DFT results

D022 VPt₃ (space group I4/mmm, #139), +0.75% uniaxial strain along [110]
functional: MEAM (force field)
remark: without LO-TO splitting
maximum zone-center phonon frequency (no LO-TO splitting): 317 cm-1

NbCo₂Ti (space group Fm3̄m, #225)
functional: SevenNet-0 (machine-learned potential)
remark: without LO-TO splitting
maximum zone-center phonon frequency (no LO-TO splitting): 151 cm-1